Computed values

YPd2Sn [Fm-3m], (110) surface by RPBE → RPBE-calculated adsorption energy E_ads for CO -1.02 eV